Compound & Space group & System & Method & ²⁷Al quadrupolar coupling constant [MHz] & ∫(ρ↑ − ρ↓) dV over the atom's Voronoi cell [electrons] \\
\hline
α-Al2O3 & R-3c & C on O's site next to a vacancy of O, charge +1, spin 1/2, about C1 symmetry, nucleus: Al with 5 O at 1.88 to 2.02 Å and 1 C at 1.99 Å, 1.99 Å from the atom with the most spin & DD-PBE0 on HSE06 geometries & -7.00 & 0.032 \\